crystal	system	theory	remark	result
monoclinic (P21/c) Hf0.5Zr0.5O2 with Ti on 6.25% of the cation sites	clamped to the polar phase's (111) plane at -2% biaxial strain, in its own lowest orientation, one quasi-random Hf15Zr15Ti2O64 cell	r2SCAN+rVV10	the monoclinic phase is strongly distorted	mean Bader charge of Ti 2.36 e; mean Bader charge of Hf 2.73 e; mean Bader charge of Zr 2.69 e; mean Bader charge of O -1.34 e
polar o-ZrO2 with 6.25% of the cations replaced by Ti	(111) epitaxial film, +2% biaxial strain, alloy modeled by one Zr30Ti2O64 SQS	r2SCAN+rVV10	-	mean Bader charge of Ti 2.35 e; mean Bader charge of Zr 2.69 e; mean Bader charge of O -1.33 e